Simulation summary

Calculations on Al on Ga's site next to interstitial N in wurtzite GaN (space group P63mc) (charge +1, spin 1, about Cs symmetry, nucleus: Ga with 4 N at 1.96 Å, 2.92 Å from the atom with the most spin) with DD-PBE0 on HSE06 geometries (remark: the isotropic part lacks core polarization) yield a ⁶⁹Ga isotropic hyperfine coupling of -8.23 MHz and an axial hyperfine coupling constant b of ⁶⁹Ga (with A∥ = a + 2b) of 0.62 MHz.
With HSE06, we obtain for substitutional aluminum on the gallium site next to a gallium vacancy (Al$_{Ga}$–V$_{Ga}$) in beta-gallium oxide (space group #12) (charge -1, spin 1, on the Ga site with 4 O at a mean 1.84 Å and the Ga site with 4 O at a mean 1.84 Å, about C2h symmetry, nucleus: Ga with 4 O at 1.82 to 1.86 Å, 4.28 Å from the atom with the most spin, mean of 2 alike) (remark: the isotropic part lacks core polarization) a ⁶⁹Ga isotropic hyperfine coupling of -1.99 MHz and an axial hyperfine coupling constant b of ⁶⁹Ga (with A∥ = a + 2b) of 0.18 MHz.
Calculations on a phosphorus vacancy (V$_{P}$) in gallium phosphide (charge +2, spin 1/2, about C3v symmetry, nucleus: Ga with 3 P at 2.31 Å, with the most spin, mean of 3 alike) with HSE06 (remark: this charge is never the stable one; the isotropic part lacks core polarization) yield a ⁶⁹Ga isotropic hyperfine coupling of 68.7 MHz and an axial hyperfine coupling constant b of ⁶⁹Ga (with A∥ = a + 2b) of 29.5 MHz.
Calculations on a gallium vacancy (V$_{Ga}$) in gallium arsenide (charge -2, spin 1/2, about C3v symmetry, nucleus: Ga with 4 As at 2.45 to 2.46 Å, 6.21 Å from the atom with the most spin, mean of 3 alike) with DD-PBE0 on HSE06 geometries (remark: sensitive to the k-mesh; the isotropic part lacks core polarization) yield a ⁶⁹Ga isotropic hyperfine coupling of 3.78 MHz and an axial hyperfine coupling constant b of ⁶⁹Ga (with A∥ = a + 2b) of 2.60 MHz.
With r²SCAN on HSE06 geometries, we obtain for Al on Zn's site next to a vacancy of In in InGaZnO4 (space group P2/m) (Ga and Zn ordered in rows, charge -1, spin 1/2, on the In site with 6 O at a mean 2.19 Å, about Cs symmetry, nucleus: Ga with 5 O at 1.85 to 2.16 Å, 4.63 Å from the atom with the most spin, mean of 2 alike) (remark: the isotropic part lacks core polarization; in a test radical the isotropic part was over 25% off the all-electron value) a ⁶⁹Ga isotropic hyperfine coupling of -7.41 MHz and an axial hyperfine coupling constant b of ⁶⁹Ga (with A∥ = a + 2b) of 0.37 MHz.
With r²SCAN on HSE06 geometries, we obtain for Ga on Si's site next to a vacancy of Si in diamond cubic Si (space group Fd-3m) (charge 0, spin 1/2, about Cs symmetry, nucleus: Ga with 3 Si at 2.37 to 2.38 Å, part of the defect, 4.06 Å from the atom with the most spin) (remark: rough, as it's sensitive to the k-mesh; the isotropic part lacks core polarization; in a test radical the isotropic part was over 25% off the all-electron value) a ⁶⁹Ga isotropic hyperfine coupling of -3.22 MHz and an axial hyperfine coupling constant b of ⁶⁹Ga (with A∥ = a + 2b) of 3.71 MHz.